r2SCAN meta-GGA predicts that cleavage through a sheet of Ru on Ti sites in the (100) plane of TiN in Fm-3m (2.79 Ru per nm² or 1 per 4 primitive cells of the plane, neutral cell, cut between atomic planes 2.12 Å apart, with Ti and N outermost on both sides) (remark: not checked against measurements; may depend on the slab's thickness) has a segregation energy per Ru atom from the bulk to the relaxed fracture surface (negative for an embrittler) of -0.51 eV, a change in relaxed work of separation ΔW_sep/W_sep,0 relative to the pure crystal of -7.7 % and a relaxed W_sep (total for the two surfaces) of 2.73 J m-2.